Computed values

When orthorhombic MoBi$_2$O$_6$ is calculated with r2SCAN+U, the E$_{form}$ is -1.72 eV/atom.

When BiNi2Te3 in P-3m1 is calculated with r2SCAN+rVV10, the magnetic moment per atom is 0.00 Bohr magnetons per atom.

When Sc$_2$NaB$_2$O$_2$ in R$\bar{3}$m (spin-orbit: if heavy) is calculated with r2SCAN, the minimum over directions of the phonon-limited resistivity ρ at 300 K (r2SCAN, with SOC correction if any) is 75.82 uOhm cm, the ratio of worst-direction to best-direction resistivity in r2SCAN, after any SOC correction is 14.34, the ρ$_{ph}$(77 K) from Ziman's formula (r2SCAN, with any SOC correction) is 6.10 uOhm cm, the relative temperature coefficient of the electron-phonon resistivity, d(ln ρ)/dT, at 300 K is 0.470 % per K, the r2SCAN Drude scattering time τ of electrons at 300 K, including any SOC correction is 10.0 fs and the r2SCAN plasma energy including any spin-orbit correction is 2.11 eV.

When the Ga$_6$O$_3$N$_4$ (010) surface in Imm2 is calculated with r2SCAN, the surface energy γ is 1.09 J m-2.